First-principles data

According to r2SCAN+rVV10, As on the Si site in monoclinic Ca₃Pt₄Si₂ in C2/m (1 of 6 replaced) has a substitution energy of 0.1 eV. According to LDA, a neutral missing Ga atom in monoclinic GaIn₂Mg₅ in C2/m (pure-element reservoirs, 32-atom supercell) (remark: doubtful: it includes the strain energy of another functional's geometry) has an energy of formation of 1.2 eV. According to PBEsol, the (11-20) hexagonal Ba₂CuLiP₂ surface in P-6m2 (8.6 Å thick film) has a specific surface energy of 0.7 J m-2. At the HSE06 level, the (010) orthorhombic STe₂Zn₃ surface in Imm2 (12.4 Å thick film) shows an E_vac − E_CBM of 3.4 eV. According to HSEsol, the (10-10) surface of NbCrSi in P-62m (11.4 Å film) has a calculated E_g of 0.0 eV. At the PBEsol level, the (11-20) surface of ZrAuCu in P-6m2 (11.2 Å film) shows an electron work function of 4.4 eV. According to PBEsol, the (100) tetragonal FeGeY surface in I4/mmm (4.0 Å thick film) has a specific surface energy of 1.7 J m-2. According to TM, the (110) cubic F₆Fr₂RhTl surface in Fm-3m (9.8 Å thick film) has a calculated direct gap E_g,dir of 1.526 eV. According to TPSS, the (100) monoclinic BiKO₂ surface in C2/c (12.8 Å thick film) has an E_vac − E_CBM of 2.9 eV. According to r²SCAN, a neutral Pd antisite on the Y site (site 1 of 2) in tetragonal InPd₁₂Y₃ in P4/mmm (32-atom host supercell) has a mean outward displacement of first-shell atoms from the defect site of -0.050 Å and a largest host-atom relaxation distance of 0.076 Å. According to r²SCAN, a neutral Al interstitial in LaRuPd2Al4 in R-3m (32-atom cell, from the pure elements) has an energy of formation of 0.6 eV. At the r2SCAN+D3(BJ) level, Cl on the Se site (site 3 of 5) in monoclinic Hf₂Pt₂Se₅Te₃ in Pm (1 of 10 replaced) shows a mean density of states in a window of roughly ±0.4 eV centred on E_F of 0.209 states/eV per atom.